formula; symmetry; system; theory; remark; electron affinity [eV]
S3Se2Sn3Te; -; 2D form; PBE; doubtful; 5.56
1T-PtSe2; P-3m1; sheet, 2 layers; optB88-vdW; -; 4.87